According to DFT (r2SCAN), Ba2 O3 Zn1 (C2/c) has a lowest optical phonon at the zone centre (negative if imaginary) of 54.21 cm⁻¹, a mean electronic relative permittivity of 4.017 and a long-wavelength refractive index (mean over directions) of 2.004. According to DFT (PBEsol), B2 N1 P1 (R3m) ((0001) plane strained biaxially by +0.75%) has a lowest optical phonon at the zone centre (negative if imaginary) of 190.5 cm⁻¹. At the hybrid DFT (HSE06) level, As2 Cu3 O8 (P1̄) (remark: not the ground state) shows a lowest optical phonon at the zone centre (negative if imaginary) of 92.32 cm⁻¹. According to DFT (r2SCAN), Be1 Mg3 S1 Te3 (R3m) has a lowest optical phonon at the zone centre (negative if imaginary) of 65.23 cm⁻¹, a mean electronic relative permittivity of 5.215, a long-wavelength refractive index (mean over directions) of 2.284 and a birefringence (extraordinary less ordinary index) of -0.023. According to WC, Hf1 Sc1 Zn2 (Fm3̄m) has a lowest optical phonon at the zone centre (negative if imaginary) of 131.1 cm⁻¹. According to DFT (PBEsol), Al3 C3 Sc1 (P6₃/mmc) has a lowest optical phonon at the zone centre (negative if imaginary) of 69.94 cm⁻¹. At the HSE06+D3 level, HP1-silicon disulfide (P2₁/c) (uniaxial strain ∥ [010]: +1.6%) shows a lowest optical phonon at the zone centre (negative if imaginary) of 76.81 cm⁻¹. At the PET-OMAD-S (machine-learned potential) level, Sb2 Sc3 Se1 (Immm) shows a lowest optical phonon at the zone centre (negative if imaginary) of 57.66 cm⁻¹.